Calculated properties

## Sc3Rh2Ag(110) surface (P4/mmm, #123), t_film = 9.0 Å
HSE06 results
electron work function: 3.8 eV

## V4NiGa(010) surface (Cmmm, #65), t_film = 18.6 Å
HSE12 results
electron work function: 4.6 eV